Task: estimate the r2SCAN molecular dynamics result for one impact of a neutral 25 eV Ar atom on α-cristobalite SiO2(101) bearing 4.9 single silanols per nm² plus 4.9 added HCl per nm² (incident along the normal, on a line that passes 1.69 Å from H 0.7 Å above the top and 1.79 Å from O at the top, slab at 0 K, depths below the host's highest atom, negative above it) (remark: one trajectory, not a mean).
Answer: PE gain (t = 1.2 fs) -0.01 eV, PE gain (t = 7.1 fs) 0.03 eV, PE gain (t = 13 fs) 0.15 eV, PE gain (t = 18.9 fs) 0.35 eV, PE gain (t = 24.9 fs) 0.52 eV and PE gain (t = 30.9 fs) 0.97 eV

Q: What does PBEsol (partly with r2SCAN force constants) + T-matrix and Boltzmann transport give for the Sr_Si defect in diamond cubic elemental silicon (No. 227) (charge +1, 1 unpaired electron, Sr relaxed off the site, no free-carrier scattering) (remark: the same calculation in r2SCAN missed its lab check on dopants that give free carriers; leaves out scattering by the defect's spin or reorientation; rough, as its spin state depends on the k-points; rough, as an atom is too loosely held to be harmonic; rough, as it relaxed to another structure than r2SCAN's; that move may be an artifact of one k-point; sensitive to a small gap between the defect's levels)?
A: The lattice thermal conductivity at 300 K for a defect concentration of 1 × 10¹⁷ cm⁻³ is 126 W m⁻¹ K⁻¹, the κL at 300 K with 1 × 10¹⁸ defects/cm³ is 112 W m⁻¹ K⁻¹, the phonon contribution to the thermal conductivity at 300 K with 1 × 10¹⁹ defects per cm³ is 75.1 W m⁻¹ K⁻¹ and the κL at 300 K with 1 × 10²⁰ defects/cm³ is 27.4 W m⁻¹ K⁻¹.